| Compound | Symmetry | Method | Result |
|---|---|---|---|
| Ba3ThF10 | Cmcm | r2SCAN shifted to the HSE06 gap | static refractive index n(0) 1.54; ion-clamped dielectric constant 2.38; refractive index at 589 nm 1.55; long-wavelength birefringence 0.014; birefringence value (Δn) at λ = 589 nm 0.014; Abbe number (νd) 90 |
| Cu2MoO5 | C2/m | r2SCAN shifted to the HSE06 gap | static refractive index n(0) 2.14; ion-clamped dielectric constant 4.56; refractive index at 589 nm 2.24; long-wavelength birefringence 0.085; birefringence value (Δn) at λ = 589 nm 0.089; Abbe number (νd) 12 |
| Bi3IrS6 | P21/m | r2SCAN+rVV10 shifted to the HSE06 gap | static refractive index n(0) 3.38; ion-clamped dielectric constant 11.4; refractive index at 589 nm 3.79; long-wavelength birefringence 0.233; birefringence value (Δn) at λ = 589 nm 0.535; photon energy at which the direct absorption coefficient reaches 1 μm⁻¹ 1.65 eV |
| C11H10Cl2N4OZn | Fdd2 | r2SCAN+rVV10 shifted to the HSE06 gap | static refractive index n(0) 1.72; ion-clamped dielectric constant 2.96; refractive index at 589 nm 1.76; long-wavelength birefringence 0.036; birefringence value (Δn) at λ = 589 nm 0.052; Abbe number (νd) 24 |
| Li3GdAt6 | C2 | r2SCAN+rVV10 shifted to the HSE06 gap | static refractive index n(0) 2.12; ion-clamped dielectric constant 4.49; refractive index at 589 nm 2.20; long-wavelength birefringence 0.013; birefringence value (Δn) at λ = 589 nm 0.017; Abbe number (νd) 19 |
| Tl2PuI4Br2 | C2/m | r2SCAN+rVV10 shifted to the HSE06 gap | static refractive index n(0) 2.29; ion-clamped dielectric constant 5.24; refractive index at 589 nm 2.38; long-wavelength birefringence 0.056; birefringence value (Δn) at λ = 589 nm 0.284; photon energy at which the direct absorption coefficient reaches 1 μm⁻¹ 1.70 eV |
| Li3Ce2NpS6 | C2/m | r2SCAN shifted to the HSE06 gap | static refractive index n(0) 2.34; ion-clamped dielectric constant 5.46; refractive index at 589 nm 2.56; long-wavelength birefringence 0.220; birefringence value (Δn) at λ = 589 nm 0.405; photon energy at which the direct absorption coefficient reaches 1 μm⁻¹ 2.15 eV |
| C14H10Cl3NO4 | C2 | r2SCAN+rVV10 shifted to the HSE06 gap | static refractive index n(0) 1.78; ion-clamped dielectric constant 3.16; refractive index at 589 nm 1.82; long-wavelength birefringence 0.352; birefringence value (Δn) at λ = 589 nm 0.400; Abbe number (νd) 22 |
| LiGaI4 (lithium tetraiodogallate) | P21/c | r2SCAN+rVV10 shifted to the HSE06 gap | static refractive index n(0) 2.07; ion-clamped dielectric constant 4.28; refractive index at 589 nm 2.15; long-wavelength birefringence 0.054; birefringence value (Δn) at λ = 589 nm 0.063; Abbe number (νd) 17 |
| BaSr(CN2)Br2 | Cm | r2SCAN shifted to the HSE06 gap | static refractive index n(0) 1.81; ion-clamped dielectric constant 3.27; refractive index at 589 nm 1.84; long-wavelength birefringence 0.227; birefringence value (Δn) at λ = 589 nm 0.250; Abbe number (νd) 34 |
| LuH2Br | R-3m | r2SCAN+rVV10 shifted to the HSE06 gap | static refractive index n(0) 2.29; ion-clamped dielectric constant 5.26; refractive index at 589 nm 2.44; long-wavelength birefringence 0.145; birefringence value (Δn) at λ = 589 nm 0.242; photon energy at which the direct absorption coefficient reaches 1 μm⁻¹ 2.74 eV |
| Rb4CdSb2 | R-3m | r2SCAN+rVV10 shifted to the HSE06 gap | static refractive index n(0) 2.36; ion-clamped dielectric constant 5.58; refractive index at 589 nm 3.10; long-wavelength birefringence 0.601; birefringence value (Δn) at λ = 589 nm 1.362; photon energy at which the direct absorption coefficient reaches 1 μm⁻¹ 1.92 eV |
| Na2(SH)(SeH) | Pmc21 | r2SCAN shifted to the HSE06 gap | static refractive index n(0) 1.65; ion-clamped dielectric constant 2.73; refractive index at 589 nm 1.69; long-wavelength birefringence 0.021; birefringence value (Δn) at λ = 589 nm 0.017; Abbe number (νd) 24 |
| C9H15N3O6S | P-1 | r2SCAN+rVV10 shifted to the HSE06 gap | static refractive index n(0) 1.77; ion-clamped dielectric constant 3.13; refractive index at 589 nm 1.83; long-wavelength birefringence 0.302; birefringence value (Δn) at λ = 589 nm 0.378; Abbe number (νd) 14 |
| tetradymite Bi2Te2S | - | r2SCAN+rVV10 shifted to the HSE06 gap | static refractive index n(0) 4.29; ion-clamped dielectric constant 18.4; refractive index at 589 nm 5.97; long-wavelength birefringence 0.324; birefringence value (Δn) at λ = 589 nm 1.006; photon energy at which the direct absorption coefficient reaches 1 μm⁻¹ 1.20 eV |
| Li4GdSbO6 | C2 | r2SCAN shifted to the HSE06 gap | static refractive index n(0) 1.82; ion-clamped dielectric constant 3.30; refractive index at 589 nm 1.84; long-wavelength birefringence 0.051; birefringence value (Δn) at λ = 589 nm 0.054; Abbe number (νd) 44 |
| AgNpCl6 | C2/m | r2SCAN+rVV10 shifted to the HSE06 gap | static refractive index n(0) 2.50; ion-clamped dielectric constant 6.24; refractive index at 589 nm 1.94; long-wavelength birefringence 0.669; birefringence value (Δn) at λ = 589 nm 0.331; photon energy at which the direct absorption coefficient reaches 1 μm⁻¹ 0.63 eV |
| NaLiTl2I4 | P2/m | r2SCAN shifted to the HSE06 gap with spin–orbit coupling | static refractive index n(0) 2.23; ion-clamped dielectric constant 4.97; refractive index at 589 nm 2.38; long-wavelength birefringence 0.120; birefringence value (Δn) at λ = 589 nm 0.158; photon energy at which the direct absorption coefficient reaches 1 μm⁻¹ 3.18 eV |
| BaIn2P2 | R-3m | r2SCAN+rVV10 shifted to the HSE06 gap | static refractive index n(0) 3.30; ion-clamped dielectric constant 10.9; refractive index at 589 nm 4.01; long-wavelength birefringence 0.262; birefringence value (Δn) at λ = 589 nm 0.503; photon energy at which the direct absorption coefficient reaches 1 μm⁻¹ 1.00 eV |
| C20H16Cl6N4O4 | P-1 | r2SCAN+rVV10 shifted to the HSE06 gap | static refractive index n(0) 1.95; ion-clamped dielectric constant 3.82; refractive index at 589 nm 2.02; long-wavelength birefringence 0.521; birefringence value (Δn) at λ = 589 nm 1.165; photon energy at which the direct absorption coefficient reaches 1 μm⁻¹ 1.52 eV |
| Cs2LiScCl6 | R-3m | r2SCAN+rVV10 shifted to the HSE06 gap | static refractive index n(0) 1.74; ion-clamped dielectric constant 3.03; refractive index at 589 nm 1.77; long-wavelength birefringence 0.005; birefringence value (Δn) at λ = 589 nm 0.006; Abbe number (νd) 39 |
| TlPbSbBr6 | P-31c | r2SCAN+rVV10 shifted to the HSE06 gap | static refractive index n(0) 2.23; ion-clamped dielectric constant 4.97; refractive index at 589 nm 2.40; long-wavelength birefringence 0.014; birefringence value (Δn) at λ = 589 nm 0.008; photon energy at which the direct absorption coefficient reaches 1 μm⁻¹ 2.83 eV |
| Cs2TlGdF6 | Fm-3m | r2SCAN shifted to the HSE06 gap | static refractive index n(0) 1.57; ion-clamped dielectric constant 2.47; refractive index at 589 nm 1.59; Abbe number (νd) 49; photon energy at which the direct absorption coefficient reaches 1 μm⁻¹ 6.40 eV; calculated absorption edge offset above Eg 0.53 eV |
| TlPb2LaBr8 | P2/m | r2SCAN shifted to the HSE06 gap with spin–orbit coupling | static refractive index n(0) 2.08; ion-clamped dielectric constant 4.33; refractive index at 589 nm 2.19; long-wavelength birefringence 0.058; birefringence value (Δn) at λ = 589 nm 0.057; Abbe number (νd) 12 |